- Cd7ZnO8 (space group P4/mmm), Cu substituting for Cd (site 3 of 4), 1 in 14: DFT-PBEsol (remark: doubtful: two programs disagree under PBEsol) density of states within about 0.4 eV of the Fermi level 0.104 states/eV per atom, net spin moment of the cell 1.172 μB, largest spin moment on one atom 0.620 μB
- PtPd2Ni5Si4 (space group Pm): r2SCAN+SOC density of states within about 0.4 eV of the Fermi level 0.250 states/eV per atom
- Y2IrNi3Ga4 (space group P-4m2): AM05 density of states within about 0.4 eV of the Fermi level 0.611 states/eV per atom
- MoP (space group P3m1), substitutional indium on the molybdenum site (InMo), site fraction 1/18: hybrid DFT (HSE06) density of states within about 0.4 eV of the Fermi level 0.286 states/eV per atom
- Mg2LaNi9 (space group R-3m), neutral magnesium vacancy (VMg), 36 atoms/cell: hybrid DFT (HSE06) density of states within about 0.4 eV of the Fermi level 0.329 states/eV per atom, spin polarisation near the Fermi level -25.77 %, net spin moment of the cell 10.18 μB, largest spin moment on one atom 0.707 μB
- AgPdAu2Sn16 (space group P2): DFT (LDA) density of states within about 0.4 eV of the Fermi level 0.419 states/eV per atom
- Sc3PdAl3Si2 (space group P31m), substitutional tin on the silicon site (SnSi), site fraction 1/6: HSEsol (remark: doubtful: the average over energy may be far from the value at the Fermi level itself, and can even change the other way) density of states within about 0.4 eV of the Fermi level 0.326 states/eV per atom
- alpha-TiAu, substitutional arsenic on the gold site (AsAu), site fraction 1/16: r2SCAN+SOC density of states within about 0.4 eV of the Fermi level 0.543 states/eV per atom
- Ta4AlS8 (space group F-43m): HSE12s density of states within about 0.4 eV of the Fermi level 0.388 states/eV per atom
- TaNbWMo (space group F-43m): DFT-PBEsol density of states within about 0.4 eV of the Fermi level 0.696 states/eV per atom
- MgTi2C (space group P6_3/mmc): TM density of states within about 0.4 eV of the Fermi level 0.747 states/eV per atom
- YPt5Pd2 (space group Pbam), Au substituting for Pd, 1 in 8: HISS density of states within about 0.4 eV of the Fermi level 0.541 states/eV per atom
- V7Ni (space group Im-3m), neutral Ni vacancy, 32-atom cell: DFT-PBEsol density of states within about 0.4 eV of the Fermi level 1.317 states/eV per atom
- Pt4CoCuAl6 (space group I4/mmm): AM05 density of states within about 0.4 eV of the Fermi level 0.359 states/eV per atom
- BaFeNiP2 (space group Imm2), Eu substituting for Ba, 1 in 6: DFT-PBEsol density of states within about 0.4 eV of the Fermi level 0.775 states/eV per atom, spin polarisation near the Fermi level 13.63 %, net spin moment of the cell 6.983 μB, largest spin moment on one atom 6.799 μB
- TiRh5Zn2 (space group I4/mmm), neutral rhodium vacancy (VRh) (next to 8 Rh and 4 Ti), 32 atoms/cell: SOGGA density of states within about 0.4 eV of the Fermi level 0.797 states/eV per atom
- Pd5Si (space group Cmcm), neutral silicon vacancy (VSi), 36 atoms/cell: DFT-PBEsol density of states within about 0.4 eV of the Fermi level 0.828 states/eV per atom
- La3Rh2In3 (space group P31m), neutral interstitial indium (In_i), 24 atoms/cell: DFT-PBEsol density of states within about 0.4 eV of the Fermi level 0.663 states/eV per atom
- Ba5InAl5 (space group P-6m2): MS-B86bl density of states within about 0.4 eV of the Fermi level 0.635 states/eV per atom
- CsRb2OsO4 (space group I-4m2): DFT (LDA) density of states within about 0.4 eV of the Fermi level 0.520 states/eV per atom, spin polarisation near the Fermi level 45.78 %, largest spin moment on one atom 0.561 μB
- MgNiSi (space group P4/nmm): DFT (LDA) density of states within about 0.4 eV of the Fermi level 0.522 states/eV per atom
- Hf6NiSe2 (space group P31m): r2SCAN+rVV10 density of states within about 0.4 eV of the Fermi level 0.548 states/eV per atom
- Hf4O (space group C2/c), substitutional zirconium on the hafnium site (ZrHf) (14-fold site), site fraction 1/24: BEEF-vdW density of states within about 0.4 eV of the Fermi level 0.614 states/eV per atom
- Y8C2Se3S (space group C2/m): DFT (r2SCAN) density of states within about 0.4 eV of the Fermi level 0.515 states/eV per atom, energy of mixing from Y4CS2 and Y4CSe2 in the Cmmm structure 3.241 meV/atom
- Ti5Hf2C2N5 (space group C2/m): optB88-vdW density of states within about 0.4 eV of the Fermi level 0.343 states/eV per atom
- Zr5Al2Sn (space group Fmmm): r2SCAN-L density of states within about 0.4 eV of the Fermi level 1.184 states/eV per atom
- ZrTe2 (space group P6_3mc), substitutional arsenic on the tellurium site (AsTe) (site 2 of 2), site fraction 1/16: TASK (remark: doubtful: the average over energy may be far from the value at the Fermi level itself, and can even change the other way) density of states within about 0.4 eV of the Fermi level 0.186 states/eV per atom
- Sc3Si5 (space group P-62m): MS2 density of states within about 0.4 eV of the Fermi level 0.336 states/eV per atom
- Hf6FeGe2 (space group P31m): optPBE-vdW density of states within about 0.4 eV of the Fermi level 0.978 states/eV per atom
- Ir3S8 (space group R-3): rVV10 density of states within about 0.4 eV of the Fermi level 0.250 states/eV per atom
- L21 FeCo2Ge, substitutional aluminum on the iron site (AlFe), site fraction 1/8: DFT (r2SCAN) density of states within about 0.4 eV of the Fermi level 0.214 states/eV per atom, net spin moment of the cell 43 μB, largest spin moment on one atom 3.083 μB
- ZrAu3 (space group Pmmn): optB88-vdW density of states within about 0.4 eV of the Fermi level 0.462 states/eV per atom